## (010)-oriented double perovskite La2CoIrO6 surface, 2 O termination above La
DFT-r2SCAN results
γ_surf: 1.38 J m⁻²

## (0001)-oriented IrO3 surface (P6322, hexagonal), a half layer of O termination above Ir
DFT-r2SCAN results
γ_surf: 1.43 J m⁻²

## ZrCoSi (Pnma), (100) surface, ending in half a plane of Zr over Co
DFT-r2SCAN results
γ_surf: 2.41 J m⁻²

## (111)-oriented α-Zn2V2O7 surface, O termination above O, O and ZnV2O
DFT-r2SCAN results
γ_surf: 0.71 J m⁻²

## Mg3PdGa3 (C2/m), (20-1) surface, ending in Mg over Mg and Mg
DFT-r2SCAN results
γ_surf: 0.87 J m⁻²

## CaGaO(BO3) (Ccc2), (110) surface, ending in Ca over O and B
DFT-r2SCAN results
γ_surf: 0.71 J m⁻²

## Y3Pt2Ga9 (Immm), (100) surface, ending in Y3Pt2Ga9 over Y3Pt2Ga9
DFT-r2SCAN results
γ_surf: 1.27 J m⁻²

## (010)-oriented CrNiB3 surface (Cmcm, orthorhombic), Ni termination above B
DFT-r2SCAN results
γ_surf: 1.97 J m⁻²

## (100)-oriented Mn3Ta2S8 surface (Pbam, orthorhombic), S termination above Mn, S, S, Ta and S
DFT-r2SCAN results
γ_surf: 0.25 J m⁻²

## (20-1)-oriented MoAs2 surface (C2/m, monoclinic), As termination above As and Mo
DFT-r2SCAN results
γ_surf: 0.66 J m⁻²

## Ba2CaF6 (Immm), (001) surface, ending in half a plane of CaF2 over 2 F
DFT-r2SCAN results
γ_surf: 0.54 J m⁻²

## BaFeSi4O10 (P21212), (001) surface, ending in Ba over 2 O
r2SCAN+U results
γ_surf: 0.64 J m⁻²